Task: estimate the r²SCAN+rVV10//rev-vdW-DF2 result for the reaction CoH(PF3)4(g) + Si2H6(g) → CoSi2(s) + 4 PF3(g) + 7/2 H2(g) (remark: this method missed its lab check, putting depositions too far uphill).
Answer: electronic reaction energy 1.10 eV, reaction free energy with each gas at 1 bar (200 °C) -2.80 eV, reaction free energy with each gas at 1 bar (300 °C) -3.52 eV and reaction free energy with each gas at 1 bar (400 °C) -4.25 eV

Q: What does optB88-vdW//rev-vdW-DF2 give for the reaction Ru(PhEt)(chd)(g) + 7 N2H4(g) → Ru(s) + 14 HCN(g) + 16 H2(g) (PhEt: ethylbenzene, chd: 1,3-cyclohexadiene) (remark: this method missed its lab check, putting depositions too far uphill)?
A: The electronic reaction energy is 15.37 eV, the reaction free energy with each gas at 1 bar (200 °C) is -4.00 eV, the reaction free energy with each gas at 1 bar (300 °C) is -7.11 eV and the reaction free energy with each gas at 1 bar (400 °C) is -10.26 eV.

Task: estimate the optB88-vdW//rev-vdW-DF2 result for the reaction Co(acac)2(g) + 5/3 (CH3)2NNH2(g) → Co(s) + 5/3 CH3NCH2(g) + 5/3 HCN(g) + 4 CO(g) + 13/3 CH4(g) (acac: acetylacetonate) (remark: this method missed its lab check, putting depositions too far uphill).
Answer: electronic reaction energy 4.18 eV, reaction free energy with each gas at 1 bar (200 °C) -3.34 eV, reaction free energy with each gas at 1 bar (300 °C) -4.72 eV and reaction free energy with each gas at 1 bar (400 °C) -6.10 eV

Task: estimate the optB88-vdW//rev-vdW-DF2 result for the reaction NiCp2(g) + 43/4 O2(g) → Ni(s) + 10 CO2(g) + 7/2 H2(g) + 3/2 H2O(g) (remark: this method missed its lab check, putting depositions too far uphill).
Answer: electronic reaction energy -45.43 eV, reaction free energy with each gas at 1 bar (200 °C) -47.20 eV, reaction free energy with each gas at 1 bar (300 °C) -47.52 eV and reaction free energy with each gas at 1 bar (400 °C) -47.85 eV

Q: What does rev-vdW-DF2 give for the reaction Rh(acac)3(g) + 69/2 O3(g) → Rh(s) + 15 CO2(g) + 69/2 O2(g) + 21/2 H2O(g) (acac: acetylacetonate) (remark: this method missed its lab check, putting depositions too far uphill)?
A: The electronic reaction energy is -115.92 eV, the reaction free energy with each gas at 1 bar (200 °C) is -132.51 eV, the reaction free energy with each gas at 1 bar (300 °C) is -136.05 eV and the reaction free energy with each gas at 1 bar (400 °C) is -139.50 eV.

Q: What does RPBE//rev-vdW-DF2 give for the reaction 1/2 [Cu(Me-amd)]2(g) + 7/2 [AlH(CH3)2]2(g) → CuAl2(s) + Al(Me-amd)(CH3)2(g) + 4 Al(CH3)3(g) + 7/2 H2(g) (Me-amd: N,N'-dimethylacetamidinate) (remark: this method missed its lab check, putting depositions too far uphill)?
A: The electronic reaction energy is -0.37 eV, the reaction free energy with each gas at 1 bar (200 °C) is -3.72 eV, the reaction free energy with each gas at 1 bar (300 °C) is -4.36 eV and the reaction free energy with each gas at 1 bar (400 °C) is -5.00 eV.

Task: estimate the r²SCAN+rVV10//rev-vdW-DF2 result for MoI4(g) + 6 Si2Cl6(g) → MoSi2(s) + 6 SiCl4(g) + 4 SiCl3I(g) (remark: this method missed its lab check, putting depositions too far uphill).
Answer: electronic reaction energy -3.48 eV, reaction free energy with each gas at 1 bar (200 °C) -5.13 eV, reaction free energy with each gas at 1 bar (300 °C) -5.43 eV and reaction free energy with each gas at 1 bar (400 °C) -5.71 eV

Task: estimate the rev-vdW-DF2 result for the reaction NiCp2(g) + 3 SiH2Cl2(g) → NiSi(s) + 2 CpH(g) + 2 SiHCl3(g) + H2(g) (remark: this method missed its lab check, putting depositions too far uphill).
Answer: electronic reaction energy -2.19 eV, reaction free energy with each gas at 1 bar (200 °C) -2.58 eV, reaction free energy with each gas at 1 bar (300 °C) -2.67 eV and reaction free energy with each gas at 1 bar (400 °C) -2.77 eV

Q: What does rev-vdW-DF2 give for the net deposition reaction 5 Ti(N(CH3)2)4(gas) + 12 SiHCl3(gas) = Ti5Si3(solid) + 9 SiCl4(gas) + 20 CH3NCH2(gas) + 16 H2(gas) (remark: this method missed its lab check, putting depositions too far uphill)?
A: The electronic reaction energy is 26.91 eV, the reaction free energy with each gas at 1 bar (200 °C) is 5.78 eV, the reaction free energy with each gas at 1 bar (300 °C) is 2.12 eV and the reaction free energy with each gas at 1 bar (400 °C) is -1.56 eV.

Q: What does RPBE//rev-vdW-DF2 give for the reaction 11/8 Mo5Si3(s) + MoO2Br2(g) → 21/8 Mo3Si(s) + SiO2(s) + 1/2 SiBr4(g) (remark: this method missed its lab check, putting depositions too far uphill)?
A: The electronic reaction energy is -2.57 eV, the reaction free energy with each gas at 1 bar (200 °C) is -1.81 eV, the reaction free energy with each gas at 1 bar (300 °C) is -1.67 eV and the reaction free energy with each gas at 1 bar (400 °C) is -1.53 eV.

Task: estimate the optB88-vdW//rev-vdW-DF2 result for the reaction 3/2 [RhCl(CO)2]2(g) + 11/2 SiH4(g) → Rh3Si4(s) + 3/2 SiCl2(g) + 6 CO(g) + 11 H2(g) (remark: this method missed its lab check, putting depositions too far uphill).
Answer: electronic reaction energy -0.34 eV

Q: What does r²SCAN+rVV10//rev-vdW-DF2 give for the reaction 5 Al(CH3CH(CH2)CH3)3(g) + Ni(Me-amd)2(g) → NiAl3(s) + 2 Al(CH3CH(CH2)CH3)2(Me-amd)(g) + 11 CH3C(CH2)CH3(g) + 11/2 H2(g) (Me-amd: N,N'-dimethylacetamidinate) (remark: this method missed its lab check, putting depositions too far uphill)?
A: The electronic reaction energy is 2.85 eV, the reaction free energy with each gas at 1 bar (200 °C) is -7.23 eV, the reaction free energy with each gas at 1 bar (300 °C) is -9.01 eV and the reaction free energy with each gas at 1 bar (400 °C) is -10.80 eV.

Q: What does r²SCAN+rVV10//rev-vdW-DF2 give for the reaction Ru(acac)3(g) + 7 AlH3(N(CH3)3)(g) → RuAl6(s) + AlH2(acac)(g) + 7 N(CH3)3(g) + 2 CH3CHCH2(g) + 4 CO(g) + 21/2 H2(g) (acac: acetylacetonate) (remark: this method missed its lab check, putting depositions too far uphill)?
A: The electronic reaction energy is 2.48 eV, the reaction free energy with each gas at 1 bar (200 °C) is -9.27 eV, the reaction free energy with each gas at 1 bar (300 °C) is -11.48 eV and the reaction free energy with each gas at 1 bar (400 °C) is -13.70 eV.

Task: estimate the rev-vdW-DF2 result for the reaction W((CH3)3CN)2(N(CH3)2)2(g) + 12 H2O(g) → W(s) + 12 CO(g) + 27 H2(g) + 2 N2(g) (remark: this method missed its lab check, putting depositions too far uphill).
Answer: electronic reaction energy 26.29 eV, reaction free energy with each gas at 1 bar (200 °C) 3.03 eV, reaction free energy with each gas at 1 bar (300 °C) -0.59 eV and reaction free energy with each gas at 1 bar (400 °C) -4.26 eV

Q: What does RPBE//rev-vdW-DF2 give for the reaction Ti(N(CH3)2)4(g) + 2/3 Si3H8(g) → TiSi2(s) + 2 HN(CH3)2(g) + 2 CH3NCH2(g) + 8/3 H2(g) (remark: this method missed its lab check, putting depositions too far uphill)?
A: The electronic reaction energy is 1.59 eV, the reaction free energy with each gas at 1 bar (200 °C) is -1.64 eV, the reaction free energy with each gas at 1 bar (300 °C) is -2.26 eV and the reaction free energy with each gas at 1 bar (400 °C) is -2.88 eV.

Task: estimate the rev-vdW-DF2 result for the reaction IrH(PF3)4(g) + 4 N2O(g) → Ir(s) + 4 POF3(g) + 1/2 H2(g) + 4 N2(g) (remark: this method missed its lab check, putting depositions too far uphill).
Answer: electronic reaction energy -10.18 eV, reaction free energy with each gas at 1 bar (200 °C) -12.73 eV, reaction free energy with each gas at 1 bar (300 °C) -13.20 eV and reaction free energy with each gas at 1 bar (400 °C) -13.67 eV

Q: What does RPBE//rev-vdW-DF2 give for the reaction RuH2(PF3)4(g) + AlH(CH3)2(g) → RuAl(s) + 4 PF3(g) + 1/2 H2(g) + 2 CH4(g) (remark: this method missed its lab check, putting depositions too far uphill)?
A: The electronic reaction energy is -1.42 eV, the reaction free energy with each gas at 1 bar (200 °C) is -4.40 eV, the reaction free energy with each gas at 1 bar (300 °C) is -5.00 eV and the reaction free energy with each gas at 1 bar (400 °C) is -5.59 eV.

Q: What does r²SCAN+rVV10//rev-vdW-DF2 give for the reaction Cu(hfac)(vtms)(g) + 18/5 H2O(g) → Cu(s) + vtms(g) + 14/5 CO2(g) + 11/10 C2H2(g) + 6 HF(g) (hfac: hexafluoroacetylacetonate, vtms: vinyltrimethylsilane, SiC5H12) (remark: this method missed its lab check, putting depositions too far uphill)?
A: The electronic reaction energy is 1.35 eV, the reaction free energy with each gas at 1 bar (200 °C) is -3.59 eV, the reaction free energy with each gas at 1 bar (300 °C) is -4.53 eV and the reaction free energy with each gas at 1 bar (400 °C) is -5.48 eV.

Task: estimate the r²SCAN+rVV10//rev-vdW-DF2 result for the reaction Pt(MeCp)(CH3)3(g) + 9 N2H4(g) → Pt(s) + 9 HCN(g) + 8 H2(g) + 9 NH3(g) (remark: this method missed its lab check, putting depositions too far uphill).
Answer: electronic reaction energy 3.03 eV, reaction free energy with each gas at 1 bar (200 °C) -10.30 eV, reaction free energy with each gas at 1 bar (300 °C) -12.53 eV and reaction free energy with each gas at 1 bar (400 °C) -14.79 eV

Q: What does r²SCAN+rVV10//rev-vdW-DF2 give for the reaction Mo(CH2CHCH2)Cp(CO)2(g) + 1/5 NH3(g) → Mo(s) + 13/5 CH2CCH2(g) + 1/5 HCN(g) + 2 CO(g) (remark: this method missed its lab check, putting depositions too far uphill)?
A: The electronic reaction energy is 6.28 eV, the reaction free energy with each gas at 1 bar (200 °C) is 3.02 eV, the reaction free energy with each gas at 1 bar (300 °C) is 2.42 eV and the reaction free energy with each gas at 1 bar (400 °C) is 1.83 eV.

Q: What does RPBE//rev-vdW-DF2 give for the reaction 1/2 [ScCl3]2(g) + 5/2 SiH3CH3(g) → ScSi(s) + 3/2 SiCl2(g) + 5/2 H2(g) + 5/2 CH4(g) (remark: this method missed its lab check, putting depositions too far uphill)?
A: The electronic reaction energy is 2.63 eV, the reaction free energy with each gas at 1 bar (200 °C) is 0.72 eV, the reaction free energy with each gas at 1 bar (300 °C) is 0.34 eV and the reaction free energy with each gas at 1 bar (400 °C) is -0.04 eV.

Task: estimate the RPBE//rev-vdW-DF2 result for the reaction 4 TiCpCl3(g) + SiHCl3(g) + H2(g) → TiSi(s) + 3 TiCl4(g) + 10 C2H2(g) + 3 HCl(g) (remark: this method missed its lab check, putting depositions too far uphill).
Answer: electronic reaction energy 23.63 eV, reaction free energy with each gas at 1 bar (200 °C) 14.79 eV, reaction free energy with each gas at 1 bar (300 °C) 13.16 eV and reaction free energy with each gas at 1 bar (400 °C) 11.52 eV

Task: estimate the r²SCAN+rVV10//rev-vdW-DF2 result for the reaction 5 MoH2Cp2(g) + 3 SiH4(g) → Mo5Si3(s) + 10 CpH(g) + 6 H2(g) (remark: this method missed its lab check, putting depositions too far uphill).
Answer: electronic reaction energy -2.08 eV, reaction free energy with each gas at 1 bar (200 °C) -7.61 eV, reaction free energy with each gas at 1 bar (300 °C) -8.80 eV and reaction free energy with each gas at 1 bar (400 °C) -9.97 eV

Task: estimate the rev-vdW-DF2 result for the reaction Ni(EtCp)2(g) + 2/3 Si3H8(g) → NiSi2(s) + EtCpH(g) + cyclo[C(CHCH3)CHCHCHCH](g) + 8/3 H2(g) (EtCpH: 1-ethylcyclopentadiene) (remark: this method missed its lab check, putting depositions too far uphill).
Answer: electronic reaction energy -1.28 eV, reaction free energy with each gas at 1 bar (200 °C) -3.09 eV, reaction free energy with each gas at 1 bar (300 °C) -3.42 eV and reaction free energy with each gas at 1 bar (400 °C) -3.76 eV